* rhombohedral bismuth(III) selenide (space group R-3m, #166), carbon atom occupying a selenium lattice site (C_Se), substitutional on Wyckoff letter c (multiplicity 6), bismuth coordination number 3, mean neighbour distance 2.85 Å: DD-RSH-CAM (remark: this charge state isn't settled) nearest-neighbour C–Se distance, charge state +6 1.83 Å, magnitude of the C displacement from its lattice site for defect charge +6 3.27 Å, nearest-neighbour C–Se distance, charge state +5 1.85 Å, magnitude of the C displacement from its lattice site for defect charge +5 2.57 Å, nearest-neighbour C–Se distance, charge state +4 1.85 Å, magnitude of the C displacement from its lattice site for defect charge +4 2.58 Å